scalar-relativistic LDA predicts that a pair of neutral B and Rb atoms in vacuum (lowest electronic state found, relative to the separate atoms) (remark: not checked against measurements) has an interaction energy (0.125 Å apart) of 8769.2 eV, an interaction energy (0.15 Å apart) of 6327.0 eV, an interaction energy (0.2 Å apart) of 3644.7 eV, an interaction energy (0.25 Å apart) of 2339.0 eV, an interaction energy (0.3 Å apart) of 1610.7 eV and an interaction energy (0.35 Å apart) of 1132.4 eV.
HSE gives interstitial H near the interface of monoclinic ZrO2(001) on amorphous SiO2 (4.7 Å into the monoclinic ZrO2 from interface 1, bonded to 1 O at charge +1, bonded to 3 Zr at charge -1) (remark: one site in one model; the H stays a proton, with its electrons on the stack's own atoms) a net spin moment (charge state 0) of 1 μB, a length of the H atom's shortest bond, to O (charge state 0) of 0.964 Å, an intrinsic atomic orbital (IAO) charge of the H atom (charge state 0) of 0.37 e and a largest Hirshfeld spin of one atom, on Zr (charge state 0) of 0.33 μB.
r²SCAN with semicore states gives a Ga atom (bonded to 5 O at 1.84 to 2.28 Å) in amorphous oxide with a metal composition of In:Ga:Zn = 2:1:2 (defect-free, quenched sample 4) (remark: such values missed their lab check; a learned potential made the glass) a quadrupole coupling C_Q of ⁷¹Ga of -23.7 MHz.
r²SCAN with HSE06 band edges gives interstitial Zn in Cu2O (space group Pn-3m) (in the growth that favours it most, with chemical potentials relative to the elements of -1.71 eV for Zn) (remark: a lower state may be missing; not checked against measurements) a formation energy with Fermi level at valence band top (charge +1) of 2.65 eV, a formation energy with Fermi level at valence band top (charge 0) of 3.69 eV and a formation energy with Fermi level in mid gap of 3.67 eV.
r²SCAN+rVV10 gives polar orthorhombic HfO2 (space group Pca2_1) with 12.5% of the cations replaced by La and 12.5% by Nb (stress-free, one quasi-random Hf24La4Nb4O64 cell, uniform polarization reversal with the polar and spacer layers swapping roles) (remark: not checked against measurements) a switching barrier of 25.4 meV per formula unit, an energy of the reversed state relative to the start, with the dopants left in place of -13.8 meV per formula unit and a spontaneous polarization (half the charge switched along c) of 49.5 μC/cm².
RPBE on rescaled r²SCAN geometries predicts that a freestanding 1.84-nm-thick (111)-oriented thin film of cobalt disilicide (space group #225) (18 atomic layers, both faces Si-terminated and cut 0.77 Å above the next Co layer, with 8.2 N atoms/nm² adsorbed in an ordered layer on the top face, 300 K, current along [1-21]) (remark: not checked against measurements) has a ballistic conductance per width of 15.3 G₀/nm, a ballistic conductance per cross-sectional area of 0.634 ×10¹⁵ S/m², a ratio to the bulk's ballistic conductance per area of 0.795, a ratio to the bulk's conductivity (at the same constant relaxation time) of 0.620 and a ratio to the clean film's ballistic conductance (along the same crystal direction) of 0.797.
r²SCAN+rVV10 gives the etch step *WO2 + *O → WO3(g) (the W is an adatom, and takes O from the terrace) on W(110) with 3.5 O per nm² on its terrace (1.13 nm² cell) (remark: not checked against measurements) a reaction energy (to the separated products) of 7.16 eV, a reaction energy (to the adsorbed products, before desorption) of 0.63 eV and a desorption energy of the gaseous product of 6.53 eV.
LC-ωPBE-D3(BJ)/SMD//B3LYP-D4 gives the aqueous cleavage of the Ge-H bond of GeH(GeH3)2-H (a cluster model of germanium) by HF with H3O⁺ (3 further explicit waters, etchant at 1 mol/L, its parts already together, direct path with no adduct) (remark: this method missed its lab check; the change with temperature is unreliable; ωB97M-V's barriers for Ge and SiGe are far above those from measured etch rates) a log10 of the Eyring rate per bond in s⁻¹ (80 °C, 1 mol/L of preassociated etchant) of -8.6.
PBE0-D3(BJ)//ωB97X-D3(BJ) gives the gas-phase dissociative ionization e⁻ + SiMeI → SiMe⁺ + I + 2 e⁻ (remark: not checked against measurements) a thermochemical threshold energy at 0 K of 10.20 eV.
HSE06 + Boltzmann transport with a constant relaxation time predicts that YRh3Si2 (space group #191) (r2SCAN structure) (remark: the same calculation in r2SCAN missed its lab check on Hall coefficients for a constant mean free path; so anisotropic that a polycrystal's value can lie far from the mean) has an ordinary weak-field Hall coefficient at 295 K (negative if electron-like) (field along a) of 2.34 ×10⁻¹⁰ m³/C, an ordinary weak-field Hall coefficient at 295 K (negative if electron-like) (field along c) of -7.62 ×10⁻¹⁰ m³/C and an ordinary weak-field Hall coefficient at 295 K (negative if electron-like) (averaged over directions) of -0.978 ×10⁻¹⁰ m³/C.
transition-state theory on PBE0-D3(BJ) gives the gas-phase reaction SiEtCl3 → SiHCl3 + C2H4 (remark: not checked against measurements) a log10 of the high-pressure rate constant in s⁻¹ (200 °C) of -25.5, a log10 of the high-pressure rate constant in s⁻¹ (300 °C) of -18.8 and a log10 of the high-pressure rate constant in s⁻¹ (400 °C) of -14.1.
r²SCAN predicts that Co solute atom at an Au lattice site, coherent TB on (111), in gold (space group #225) (remark: an electronic state is unsure) has a magnetic moment of Co (on the site nearest the fault plane) of 2.03 μB and a magnetic moment of Co (far from the fault) of 2.06 μB.
r²SCAN+rVV10//rev-vdW-DF2 gives cyclo[C(C(CH)(CH3))CHCHC(CH3)CHCH] adsorbed on Ru(0001) (remark: the same calculation in rev-vdW-DF2 missed its lab check) a formation energy (against CH4(g) and H2(g)) of 7.24 eV.
ωB97M-V//ωB97X-D3(BJ) gives the addition reaction RuOF4 + NH3 → Ru(NH2)(OH)F4 in the gas phase (remark: not checked against measurements; spin-contaminated) an activation enthalpy at 298 K (from separated reactants, singlet path) of 154.5 kJ/mol.
transition-state theory on rev-vdW-DF2//r²SCAN+rVV10 gives dicarbonyl(methylcyclopentadienyl)(nitrosyl)molybdenum adsorbed on clean Mo(110) (1.12 nm² cell, gas at 10 Pa) (remark: this method missed its lab check on desorption; the adsorbed molecule has a nearly broken bond) a log10 of the equilibrium fractional coverage by the intact molecule, ignoring reactions (250 °C) of 0.0.
RPBE on r²SCAN geometries predicts that Zr-site Cu in amorphous Cu50Zr50 (mean over sites) (remark: not checked against measurements; a learned potential made the glass; only 1 site gave a value) has a substitution energy (against bulk Cu and bulk Zr) of 0.49 eV.
transition-state theory with Eckart tunneling on ωB97M-V//ωB97X-D3(BJ) gives the gas-phase ligand exchange Nb((CH3)3CN)(N(CH3)2)3 + BH3 → NbH((CH3)3CN)(N(CH3)2)2 + BH2N(CH3)2 (remark: not checked against measurements; in ωB97M-V at 300 °C it's limited by collisions, so only an upper bound; overstated, as the saddle lies below the reactants; a second search found a slower path, over a saddle) a log10 of the rate constant in cm³ molecule⁻¹ s⁻¹ (100 °C, high-pressure limit) of -9.2, a log10 of the rate constant in cm³ molecule⁻¹ s⁻¹ (200 °C, high-pressure limit) of -9.2, a log10 of the rate constant in cm³ molecule⁻¹ s⁻¹ (300 °C, high-pressure limit) of -9.1 and a log10 of the rate constant in cm³ molecule⁻¹ s⁻¹ (400 °C, high-pressure limit) of -9.1.
r²SCAN gives an As-for-O substitution (As(O)) in β-gallium oxide (space group #12) (on the O site with 3 Ga neighbours at a mean 1.87 Å, net spin 0 μB at charge +1 and 1 μB at charge 0, in a metastable form at charge 0) (remark: one charge is never the lowest (negative U); such values missed their lab check) a relaxation energy (charge +1, from the geometry of charge 0) of 1.57 eV, a Huang Rhys factor (charge +1, from the geometry of charge 0) of 30, an effective phonon energy (charge +1, along the +1/0 configuration coordinate) of 48 meV and an effective phonon energy (charge 0, along the +1/0 configuration coordinate) of 30 meV.
DLPNO-CCSD(T)/CBS//B3LYP-D4 plus ωB97M-V/SMD solvation predicts that the aqueous oxidation of the Si-C bond of Si(OH)3-CH3 (a cluster model of a low-k organosilicate) by HO2⁻ (3 further explicit waters, etchant at 1 mol/L, multistep oxidation) (remark: this method missed its lab check) has a Gibbs energy barrier at 25 °C (largest rise from the reactants or any minimum reached first) of 106.4 kJ/mol and a log10 of the Eyring rate per bond in s⁻¹ (25 °C, 1 mol/L of etchant) of -5.8.
rev-vdW-DF2 predicts that the reaction Ni(CH2CHCH2)(Cp)* + O* → Ni(CH2CHCH)(Cp)* + OH* on Ni(111) (remark: this method missed its lab check) has an activation barrier from the separately adsorbed reactants of 1.07 eV.
r²SCAN gives a H interstitial (H(i)) in Ni2Al3 (space group #164) (most stable site, H next to 1 Ni and 1 Al) a vibrational energy ħω of H in the fixed host (lowest of three modes) of 75 meV, a vibrational energy ħω of H in the fixed host (middle of three modes) of 102 meV and a vibrational energy ħω of H in the fixed host (highest of three modes) of 217 meV.
HSE gives a Si dangling bond (backed by two N and one O) with Sb in place of the Si near the interface of SiO2 on Si3N4 (0.7 Å into the amorphous Si3N4 from interface 2) (remark: one site in one model; shallow levels aren't counted) a stable charge with the Fermi level at the VBM of amorphous Si3N4 of 0.00 e and a stable charge with the Fermi level at the CBM of amorphous Si3N4 of -2 e.
r²SCAN+rVV10+SOC gives freestanding WSi2N4 monolayer with one Si vacancy (remark: a shallow level, mostly set by the cell's size; depends on the cell's size; such values missed their lab check) a transition level above valence band (0/-1) of 0.18 eV, a transition level below conduction band (0/-1) of 2.05 eV and a transition level relative to the vacuum level (0/-1) of -5.04 eV.
transition-state theory on ωB97M-V//PBE0-D3(BJ) gives the gas-phase reaction SeH(OiPr) → SeH(OH) + propene (remark: not checked against measurements) a log10 of the high-pressure rate constant in s⁻¹ (200 °C) of -12.8, a log10 of the high-pressure rate constant in s⁻¹ (300 °C) of -8.2 and a log10 of the high-pressure rate constant in s⁻¹ (400 °C) of -4.9.